At the r²SCAN level, GeO8Zn6 in P-42m shows an atomic volume of 12.3 Å³/atom.
According to r²SCAN, O6Pt2Sn in Pm has a Debye-averaged speed of sound of 2.10 km s⁻¹, a max. P-wave velocity VP over all directions of 6.60 km s⁻¹, a minimum sound velocity over all directions of 0.88 km s⁻¹, a characteristic acoustic impedance of the polycrystalline material of 36.7 MRayl and a Cahill's glass limit of the phonon thermal conductivity at 300 K of 0.83 W m⁻¹ K⁻¹.
According to r²SCAN, Ge2Ru2Y in I4/mmm has a bulk modulus B of 147 GPa.
At the phonons alone in r2SCAN, at 300 K level, Zr3BeB5 in P-62m shows an electron λ_mfp (300 K, r2SCAN) of 18.4 nm.
At the r2SCANh level, AlCuLa2O6 in R-3 shows a theoretical direct band gap of 2.23 eV, a mass density of 6.89 g/cm^3 and a formation energy with respect to competing phases of 40 meV/atom.
At the r2SCAN+U level, vanadium monoxide in P63/mmc (temperature: 300) shows a r2SCAN+U BTE 4ph share of heat-carrying phonon scattering at T = 300 K of 7.9 % and a MFP above which phonons contribute half of κL at 300 K from the Boltzmann transport equation with r²SCAN+U of 117.3 nm.
At the r2SCAN+U level, Bi2FeGaO6 in P1 shows an atomic volume of 13.4 Å³/atom.
At the r²SCAN level, the (100) surface of Cu3In2GaSe6 in C2 shows a surface energy of 0.69 J/m².
At the r²SCAN level, Ag4ZnAl3 in P-6m2 shows a spin polarization of the current (negative for minority spin) of 0.00 %, a ħω_p (minimum over directions) of 6.08 eV, an intraband plasma frequency maximised over crystal directions of 6.68 eV, a ρλ product of 13.4 10⁻¹⁶ Ω m², a resistivity–mean free path product along the most favorable axis of 12.0 10⁻¹⁶ Ω m² and a worst-axis ρλ product of 14.2 10⁻¹⁶ Ω m².
According to r2SCAN+rVV10, In3O6Ta2 in C2/m has an atomic volume of 16.0 Å³/atom.
At the r2SCANh level, aurous sulfide in Pn-3m shows a net magnetization of 0.00 μB/atom.
At the HSE06 level, C4MgSi4 in R-3m shows a theoretical energy band gap of 2.35 eV.
According to PBEsol, with the gap widened to HSE06's, MgCd3Te4 in P-43m has a high-frequency dielectric constant with the band gap corrected to the HSE06 value of 6.6 and a static dielectric constant ε0 with a scissor correction to the HSE06 gap of 9.5.
At the ensemble Monte Carlo (on r2SCAN's valleys corrected by HSE06) level, BiLaO4 in C2/c (bands: hse06, direction: fastest, kelvin: 300, field: 300, length: 50) shows a peak electron drift velocity of 1.86 10⁷ cm/s, an E-field to attain 90% of max. electron velocity of 280 kV/cm, a drop in electron drift velocity from its peak to its value at twice the peak field of 18 %, an electron vd (300 kV/cm) of 1.72 10⁷ cm/s, an electron ⟨E⟩ at 300 kV/cm of 0.144 eV and an electron ⟨v⟩ over the first 50 nm travelled at F = 300 kV/cm of 1.68 10⁷ cm/s.
According to r²SCAN, HfLi2MgN8Y2Zr3 in P3m1 has a bulk modulus B of 184 GPa.
According to r²SCAN, Ga3Pt3Si4 in Im-3m has a theoretical energy band gap of 0.00 eV.